With GFN1-xTB (tight binding), we obtain for CuPt-ordered InP$_{0.5}$As$_{0.5}$ (+0.5% uniaxial strain along [0001]) (remark: without LO-TO splitting) a top optical phonon of 326 cm-1.
With DFT-PBE, we obtain for PbCaO$_2$ (P-6m2) (remark: without LO-TO splitting) a top optical phonon of 444 cm-1.